When MnNiO₂ in #65 (at 8 GPa) is calculated with MN15-L (remark: doubtful), the electronic DOS in a window of about ±0.2 eV centered on the Fermi energy is 0.390 states/eV per atom, the spin polarisation of the electronic states near the Fermi level is 100 % and the largest local magnetic moment (spin contribution) is 4.563 μ_B.
When SrMg2As2 in P-3m1 (+1.5% uniaxial strain along [0001]) is calculated with PET-OMAD-S (machine-learned potential), the average κL at room temperature is 5.972 W/(m·K), the lattice thermal conductivity κ⊥ (normal to c) at room temperature is 6.009 W/(m·K), the lattice contribution to the c-axis thermal conductivity at room temperature is 5.899 W/(m·K) and the average lattice thermal conductivity of the isotopically pure crystal at room temperature is 6.032 W/(m·K).
We ran DFT-HSE06 on In₃Al₂P₃As₂ in #44 and found that its cell volume per atom is 24.5 A^3/atom.
We ran DFT-HSE06 on ordered CaSe₀.₂₅Te₀.₇₅ in #65 (-3% uniaxial strain along [010]) and found that its calculated band-gap energy is 2.25 eV.
We ran TASK on Ba4Hg2BiAsSb2 in Pm and found that its electron effective mass is 0.31 m_0.
When ScZrAl₄ in #216 is calculated with DFT-PBEsol, the cell volume per atom is 17.5 A^3/atom.
When Cs3RbPd2Te4 in C2 is calculated with r2SCAN+D3(BJ)-ATM, the calculated lowest direct band-gap energy E_dir is 1.232 eV.
We ran SCAN on VW in Cmmm and found that its cell volume per atom is 14.3 A^3/atom.